DFT results

Q: What does PET-OMat-S (machine-learned potential) give for Li₂NaRbSe₂ in No. 99?
A: The Voigt–Reuss–Hill shear modulus is 10.60 GPa, the VRH Young's modulus is 26.92 GPa, the C11 is 47.85 GPa, the C12 is 3.00 GPa, the C13 is 11.93 GPa and the C33 is 27.83 GPa.

Q: What does B3LYP give for GaNaAs in No. 12 (remark: without LO-TO splitting)?
A: The ω_max(Γ) is 257 cm⁻¹.

Q: What does PBEsol give for BaLa2O2 in I4/mmm?
A: The formation enthalpy is -2.2 eV per atom.

Q: What does PBE0-1/3 give for pseudocubic Si₃P₄ in No. 215 (+0.75% biaxial strain in the (110) plane)?
A: The calculated minimum direct energy gap is 2.192 eV.

Q: What does r2SCAN+D3(BJ) give for MgK₂H₃F in No. 71 (+2% biaxial strain in the (001) plane)?
A: The lowest ω_opt(Γ) (< 0 if imaginary) is 112.5 cm⁻¹, the ε_∞ (isotropic average) is 2.615 and the orientationally averaged refractive index in the long-wavelength limit is 1.617.

Q: What does mBEEF give for PbNi₂O₄ in No. 227?
A: The DOS within ~0.4 eV of E_F is 0.219 states/eV per atom, the near-E_F spin polarization is 81.36 % and the largest on-site spin moment is 1.621 Bohr magnetons.

Task: estimate the PBE0 result for Ca2SbBr in R-3m (on the lattice of Sr2SbBr).
Answer: calculated band gap 2.4 eV

Q: What does PET-OMat-S (machine-learned potential) give for Pd₂YMg₂ in No. 139?
A: The bulk modulus K is 75 GPa.

Q: What does mBEEF give for YInS2 in P63/mmc (remark: doubtful: it includes the strain energy of another functional's geometry)?
A: The formation enthalpy is -1.6 eV per atom.

Q: What does HSE06 give for SrCrO4 in I41/amd (on the lattice of CaCrO4)?
A: The calculated minimum direct energy gap is 3.708 eV.

Task: estimate the PBEsol result for NiPd₄ in No. 71 (on the lattice of Rh4Ni) (remark: without LO-TO splitting).
Answer: ω_max(Γ) 261 cm⁻¹

Q: What does r2SCAN+rVV10 give for MoTiN₂ in No. 141 (on the lattice of TiNbN2)?
A: The DOS within ~0.2 eV of E_F is 0.625 states/eV per atom.

Q: What does LDA give for diplatinum silicide in No. 139?
A: The DOS within ~0.2 eV of E_F is 0.244 states/eV per atom and the average Fermi velocity is 10.77 10⁵ m/s.

Task: estimate the r2SCAN+rVV10+SOC result for Pt₃Ru₆NbTa₂ in No. 12 (at 2 GPa).
Answer: average volume per atom 15 Å³ per atom

Task: estimate the PBEsol result for Mg₂NaKGe₄O₁₀F₂ in No. 12.
Answer: Voigt–Reuss–Hill shear modulus 24.36 GPa, VRH Young's modulus 62.17 GPa, Poisson's ratio (Hill) 0.276, speed of sound (longitudinal, polycrystalline) 4.630 km/s and polycrystalline shear wave velocity 2.576 km/s

Q: What does PBEsol give for TiHfGe₂O₈ in No. 65?
A: The lowest ω_opt(Γ) (< 0 if imaginary) is 97.03 cm⁻¹.